compound & space group & system & method & remark & A$_{iso}$(⁶⁹Ga) [MHz] & ⁶⁹Ga anisotropic hyperfine parameter b (A∥ = a + 2b) [MHz] \\
\hline
hexagonal GaN & - & Na on the Ga site, charge +1, spin 3/2, about C3v symmetry, nucleus: Ga with 4 N at 1.94 to 2.01 Å, 4.95 Å from the atom with the most spin & hybrid DFT (HSE06) & the isotropic part lacks core polarization & -3.07 & 0.16 \\
β-Ga$_{2}$O$_{3}$ & C2/m & Mn on the Ga site, charge 0, spin 2, on the Ga site with 6 O at a mean 2.00 Å, about C1 symmetry, nucleus: Ga with 6 O at 1.94 to 2.07 Å, 3.06 Å from the atom with the most spin, mean of 2 alike & hybrid DFT (HSE06) & the isotropic part lacks core polarization & 9.32 & 0.79 \\